DFT results

Crystal	Space group	System	Method	Remark	Result
amorphous Ta$_2$O$_5$ with 4.7 OH/nm²	-	tricarbonyl(trimethylenemethane)ruthenium adsorbed on a full inhibitor layer of aniline (bound by aniline + OH* → C6H6N* + H2O; 3.9 per nm²), less one molecule per cell,, surface cell area 1.27 nm²	HSE06-D3(BJ)//r2SCAN+rVV10	not checked against measurements; one patch of a glass that a learned potential made; the slab has a lower form	energy change on adsorption of the intact molecule (negative if bound) -0.65 eV
Pca2_1 HfO$_2$ (010) slab in vacuum (8 cation layers)	-	polar c axis, optimized in-plane lattice constants, as-cut surface areas used, unpassivated	r2SCAN+rVV10	not checked against measurements	effective CN in cation plane 1, numbered from the surface inward and averaged over both faces 5.4; effective CN in cation plane 2, numbered from the surface inward and averaged over both faces 6.8; effective CN in cation plane 3, numbered from the surface inward and averaged over both faces 6.9; effective CN in cation plane 4, numbered from the surface inward and averaged over both faces 6.8
dissociation step *CHCHO → *HCO + *CH on the (111) facet of Mo	-	-	RPBE//rev-vdW-DF2	-	E$_{TS}$ − E$_{IS}$, with the adsorbed reactant as initial state 1.00 eV
tetragonal AlTiN$_2$	I4$_1$/amd, No. 141	platinum at the aluminum position, ordered phase of the alloy	PBEsol on r2SCAN geometries	not checked against measurements	E$_{sol}$(Pt), μ_Pt = E$_{bulk}$(Pt), μ_Al = E$_{bulk}$(Al) 5.90 eV
the reaction AlH(CH3)I* → AlH(CH3)* + I* on Al-terminated γ-TiAl(110)	-	-	harmonic transition-state theory on rev-vdW-DF2	this method missed its lab check on barriers	log10 of the forward rate constant in s⁻¹ at 200 °C 11.8; log10 of the forward rate constant in s⁻¹ at 300 °C 11.9; log10 of the forward rate constant in s⁻¹ at 400 °C 12.0; log₁₀(k_−1/s⁻¹), reverse step, per site with θ = 1 for each reacting adsorbate, T = 300 °C 11.9; log10 of the reactive sticking probability at 300 °C 0.0
clean W(110) surface	-	reaction EtI → C2H5* + I* (EtI = iodoethane), surface cell area 1.13 nm²	r2SCAN+rVV10	this method missed its lab check on barriers	E$_{TS}$ − E$_{IS}$, with the adsorbed state as initial state (IS) 0.19 eV; transition-state energy referenced to the reactants at infinite separation -1.36 eV
clean AlN(10-10)	-	reaction In (adatom) + Al (top layer) → In (top layer) + Al (adatom) (incorporation of an adatom), 1.23 nm² cell	r2SCAN+rVV10	includes a rearrangement of the surface	Bader charge of the In atom (in the top layer) 0.67 e
bare Ir(111)	-	Cl atom (in Cl2Si; bonded to Si) of reacted SiH2Cl2 (split into Cl2Si (on Ir) and 2 × H (on Ir)), coverage 0.98 per nm²	r2SCAN+rVV10	other products may be lower	chlorine–silicon bond length 2.04 angstrom; height along the surface normal, measured from the adsorbate-free slab's topmost heavy atom 3.6 angstrom
intermediate of the gas-phase reaction MoO2Br2 + Si(NH2)3 → MoO2Br + SiBr(NH2)3	-	doublet, with both the old and the new bonds; second reactant: a molecular model of a K centre, which is a threefold Si with an unpaired electron; surface modeled: silicon nitride	PBE0-D3(BJ)//ωB97X-D3(BJ)	not checked against measurements	enthalpy relative to the separated reactants at 298 K -170.4 kJ mol⁻¹
H2 adsorbed on Ru(0001) precovered with 1.9 PhEt per nm²	-	1.59 nm² cell, PhEt: ethylbenzene	rev-vdW-DF2	an adsorbed state may be short-lived	shortest H–Ru bond length between adsorbate and surface 1.71 angstrom; H–H bond distance in the adsorbate 0.93 angstrom
cubic ruthenium aluminide (RuAl)	Pm-3m, No. 221	He trapped at a vacancy of Al	RPBE on rescaled r2SCAN geometries	not checked against measurements; the lone vacancy reconstructs, with one Ru atom moved from its own site to a site of Al	common logarithm of the vacancy content per matrix atom that puts half of the He in He–vacancy complexes at 100 °C -40.5; common logarithm of the vacancy content per matrix atom that puts half of the He in He–vacancy complexes at 400 °C -22.4; common logarithm of the vacancy content per matrix atom that puts half of the He in He–vacancy complexes at 800 °C -14.0
Cu(111) clean surface	-	reaction AlMe3 → AlMe2* + Me* (dissociative adsorption), 0.88 nm² supercell	RPBE//r2SCAN+rVV10	r2SCAN+rVV10 missed its lab check on barriers	surface reaction barrier from the adsorbed reactant, E$_{act}$ 0.17 eV; apparent barrier referenced to separated reactants 0.54 eV; reverse activation barrier E$_a$(rev) 0.13 eV; overall activation energy, largest rise from any state to a later one 0.54 eV
(La, Al) co-substituted perovskite SrTiO$_3$ (1 La on Sr sites and 1 Al on Ti sites per 4 formula units)	-	lowest arrangement found, (111) film at 0% biaxial strain, space group P1, pseudocubic axes a ≤ b ≤ c, single domain at 0 K and fixed strain	DFT-PBEsol	the same calculation in r2SCAN+rVV10 missed its lab check; functionals disagree on how polar it is; for one orientation of the dopants; seems to include a switch that may be irreversible; the cell is polar, so this may be a frozen ferroelectric's response; r2SCAN+rVV10 missed a lab check of how strain shifts anatase's soft mode; omits the quantum motion that keeps real SrTiO3 non-polar	change in out-of-plane polarization from 0 to 1 MV/cm, for the softer sign of the field 15.05 μC/cm²; out-of-plane energy storage density at 1 MV/cm (softer polarity) 5.51 J/cm³
crystalline InGaZnO$_4$ (R3m) at a substitutional F doping level of 3.1×10²¹/cm³ (O-site fraction 6.25%)	-	crystal with Ga and Zn in separate layers, periodic array of neutral dopants, site beside 1 Ga and 3 Zn, at the undoped r2SCAN lattice, site symmetry 3m, no spin-orbit coupling	DFT (r2SCAN)	not checked against measurements; another form is close in energy, and other methods may prefer it	doping-induced valence band edge shift (aligned at the host cores) -0.276 eV; spectral weight retained by the valence band edge 70 %; F character of the VBM 0.9 %; energy shift of the bottom of the conduction band on doping, with the cores of the host atoms lined up -0.190 eV; Bloch character retained by the conduction band edge 98 %; projection of the CBM state onto F 0.9 %
hexagonal La2O3	P-3m1	Mg migration by the vacancy mechanism, path: the lowest for long-range travel within one plane, on La's site, paired with a vacancy of La, charge -4	DFT-PBEsol	the pair may not be bound; not checked against measurements	diffusion energy barrier 1.52 eV
aqueous-phase Si–C bond cleavage by H2O in a Si(OSiH$_3$)$_2$(OH)-CH$_3$ cluster model of low-k organosilicate glass	-	3 additional explicit water molecules, pure water, associative mechanism	ωB97M-V/SMD//B3LYP-D4	this method missed its lab check; the change with temperature is unreliable	Δ‡G at 80 °C (greatest increase from the reactants or any preceding local minimum) 217.1 kJ mol⁻¹; log10(k$_{Eyring}$/s⁻¹) per bond at 80 °C in pure water -19.2; Δ‡G at 160 °C (greatest increase from the reactants or any preceding local minimum) 233.3 kJ mol⁻¹; log10(k$_{Eyring}$/s⁻¹) per bond at 160 °C in pure water -15.2
gaseous GeHMe2Cl	-	name: chlorodimethylgermane	ωB97M-V//ωB97X-D3(BJ)	not checked against measurements; the ion is at best metastable; a dipole-bound anion wouldn't show in this basis	AEA -0.17 eV
oxygen interstitial in melt-quenched amorphous InGaZnO$_4$ (270 K/ps)	-	at a site where it rests at charge 0 as a peroxide ion, with O bonded to Ga at 2.10 Å, In at 2.19 Å, Ga at 2.28 Å, and O bonded to In at 2.22 Å, In at 2.24 Å	HISS	a learned potential made the glass; not checked against measurements, and a related check on crystals missed; one site in one model; includes a lasting rearrangement of the glass	transition level ε(0/2−) measured down from the CBM 1.53 eV; transition level ε(0/2−) measured from the VBM 1.97 eV
CH3CH(CH3)NH2 adsorbed on Rh(111)	-	-	rev-vdW-DF2	-	zero-point energy change on adsorption (ΔZPE) 0.05 eV; net adsorbate charge (Bader partitioning of the electron density) 0.18 e; ΔWF on adsorption, 1.01 nm² per adsorbate -1.21 eV; largest harmonic frequency of the adsorbed species 3366 cm^-1
sinoite (disilicon dinitride oxide)	-	fluorine at the oxygen position, C1-symmetric defect with net charge -1	PBEsol at r2SCAN's lattice	-	F-Si bond distance at the defect site 1.786 angstrom
monoclinic P21/c HfO$_2$ with 18.8% cation-site Er doping and 4.69% of O sites vacant for charge compensation	-	cell and ions relaxed to zero stress, single Hf$_{26}$Er$_6$O$_{61}$ SQS cell	r2SCAN+rVV10	-	ECN of Er 6.5; average bond length of Er 2.265 angstrom; ECN of Hf 6.4; average bond length of Hf 2.115 angstrom; ECN of O 3.3; average bond length of O 2.135 angstrom
methylated amorphous SiO2 (a model of SiOCH), with 2.8 Si-CH3 and 1.4 OH per nm²	-	H2 adsorbed on a full inhibitor layer of pivalic acid (bound by tBuCOOH + OH* → C5H9O2* + H2O; 0.7 per nm²), 1.45 nm² cell	r2SCAN+rVV10	one patch of a glass that a learned potential made; the slab may have a lower form	change in surface dipole moment per simulation cell upon adsorption (positive when its positive end faces outward) -0.01 e Å; zero-point correction to the adsorption energy, ΔE$_{ZPE}$ 0.04 eV; entropy change upon adsorption within the harmonic approximation, T = 250 °C, p = 1 bar -57 J/(mol K)
amorphous Al$_2$SiO$_5$ network	-	one N2 molecule	r2SCAN+rVV10	not checked against measurements; a learned potential made the glass; in some cells a lower path may be missing, or counted from a lower form of the glass, or the top is approximate, as no saddle converged	median of E$_{TS}$ − E$_{min}$ for diffusion over 5 cells (TS: highest point of the easiest path through the glass, min: lowest-energy site) 2.61 eV; ZPE-corrected diffusion barrier (highest point on the lowest-barrier path through the glass, relative to the most stable site, median of 5 cells) 2.63 eV
gas-phase reaction ZrH4 + H2S → ZrH3(SH) + H2	-	-	CCSD(T)//PBE0-D3(BJ)	not checked against measurements	298 K reaction enthalpy -146.4 kJ mol⁻¹
near-interface Si dangling bond (back bonds: 2 Si, 1 O) in Al$_2$O$_3$ on Si(001)	-	0.6 Å into the Si from interface 1, the upper (001) face of Si against Al2O3, total charge 0, reaction: Si-H → bare Si + H in a nearby bond	r2SCAN + transition-state theory with a kT/h prefactor	one path at one site in one model; more than one step, with one saddle converged; the same calculation in HSE06 missed its lab check	lg(k$_f$/s⁻¹), ZPE-corrected, at 125 °C -22.4; lg(k$_f$/s⁻¹), ZPE-corrected, at 400 °C -7.7; log10 k_−1 (k_−1 in s⁻¹, reverse step, ZPE-corrected) at 125 °C 3.6; log10 k_−1 (k_−1 in s⁻¹, reverse step, ZPE-corrected) at 400 °C 7.6
ZrO$_2$(-111) (monoclinic, hydroxylated, bridging OH at 4.5 nm⁻²)	-	N atom (in C4H13N2OZr; bonded to 2 C and Zr) of the adsorbed product of the step O-Zr(NMe2)3* + H2O → O-Zr(NMe2)2(OH)* + HNMe2 (earlier: Zr(NMe2)4 binds at O-H and loses NMe2 as HNMe2), θ = 0.75 nm⁻²	r2SCAN+rVV10	the product may have lower forms	nitrogen–carbon bond length 1.45 angstrom; nitrogen–zirconium bond length 2.08 angstrom; height along the surface normal, measured from the adsorbate-free slab's topmost heavy atom 3.2 angstrom
V_O + 2 N (replacing 2 O beside the vacancy) near the a-InGaZnO$_4$/a-SiO$_2$ interface (model no. 2)	-	1.3 Å from interface 2 on the amorphous InGaZnO$_4$ side	DFT (r2SCAN)	one site in one model; the glass itself may hold the carrier; a nearby site is lower; a lower state of another sort isn't counted; the defect moves or rebonds away from this site; includes a wider rearrangement of the stack; an unsure charge correction; the same calculation in HSE06 missed its lab check	E(+4/+3) − E$_V$, with E$_V$ of amorphous InGaZnO$_4$ 0.19 eV; E(+3/0) − E$_V$, with E$_V$ of amorphous InGaZnO$_4$ 0.59 eV
H-covered Si(110) surface, apart from the reacting sites	-	reaction I* + H* → HI(g) (recombinative desorption) at two bonded surface atoms (Ge-I and Ge-H), 1.25 nm² supercell	r2SCAN+rVV10	this method missed its lab check on barriers	barrier height 2.05 eV; energy barrier of the reverse surface reaction, from adsorbed products 0.03 eV; energetic span δE, max(E$_j$ − E$_i$) with state j after state i, desorption included 2.45 eV
the gas-phase dissociative electron attachment e⁻ + COF2 → FCO + F⁻	-	-	CCSD(T)//ωB97X-D3(BJ)	not checked against measurements	reaction threshold energy from thermochemistry at 0 K 1.83 eV
gas-phase dissociation Co(MeCp)H⁻ → CoH⁻ + MeCp	-	-	ωB97M-V//ωB97X-D3(BJ)	not checked against measurements; a ground state's spin is unsure	ΔE$_{diss}$(0 K) 3.64 eV
amorphous indium gallium zinc oxide with an atomic ratio of In:Ga:Zn = 5:1:6	-	Zn atom (bonded to 4 O; 3.90 Å from the defect) at interstitial H (charge -1; as H on metal; nearest metals Zn at 1.6 Å, Zn at 1.7 Å, In at 2.7 Å, In at 3.4 Å and Ga at 3.6 Å)	LAK on r2SCAN geometries	such values missed their lab check; a learned potential made the glass; usually not the lowest form at this charge; includes a lasting rearrangement of the glass	electric quadrupole interaction constant C_Q(⁶⁷Zn) -18.7 MHz
amorphous indium gallium oxide (In:Ga = 1:5 in atomic ratio) with interstitial hydrogen	-	sample #5, 180 atoms	HISS	a learned potential made the glass; the activation energy is too high, to judge by measurements	macroscopic migration barrier, highest saddle on the easiest long-range path minus deepest-site energy, q = +1 1.61 eV